DFT results

Lu2MgTe4 [#227] by r2SCAN+rVV10 -> density 6.29 g/cm³, energy above competing phases 4 meV/atom, cohesive energy 4.40 eV/atom
LaBiNiO6 [P312] by r2SCAN+U -> density 6.82 g/cm³
lithium tellurate [#13] by r2SCAN -> density 4.53 g/cm³, cohesive energy 4.07 eV/atom; vs experiment: Li2TeO4 (tetragonal, distorted inverse spinel, P4122): density 4.48 g/cm³ (measured density)
Ca2NdMg4Ge4 [#71] by r2SCAN -> density 4.13 g/cm³, energy above competing phases 35 meV/atom, states at Fermi level 0.23 per eV per atom
strontium thioaluminate [#21] by r2SCAN+rVV10 -> density 2.74 g/cm³, cohesive energy 4.72 eV/atom
Na8O3(O2) [#123] by r2SCAN -> density 2.36 g/cm³, cohesive energy 2.99 eV/atom
magnesium gallium selenide [#121] by r2SCAN+rVV10 -> density 4.58 g/cm³, energy above competing phases 17 meV/atom, cohesive energy 3.58 eV/atom
HgSnCl6 [#149] by r2SCAN+rVV10 -> density 4.48 g/cm³, energy above competing phases 31 meV/atom, cohesive energy 2.54 eV/atom